DFT results

CsCl-type OsSi, point defect V_Os[0], 32-atom simulation cell; vdW-DF-cx; electronic DOS in a window of about ±0.4 eV centered on the Fermi energy 0.260 states/eV per atom
Pd₂In₃ (P-3m1), point defect Ga_In (11-fold site), substituted fraction x = 1/27; SG4; electronic DOS in a window of about ±0.4 eV centered on the Fermi energy 0.269 states/eV per atom
YZrIr (P31m); DFT (LDA); electronic DOS in a window of about ±0.4 eV centered on the Fermi energy 0.938 states/eV per atom
NiAs-type SnCu, point defect Rh_Sn, substituted fraction x = 1/16; DFT-PBEsol; electronic DOS in a window of about ±0.4 eV centered on the Fermi energy 0.375 states/eV per atom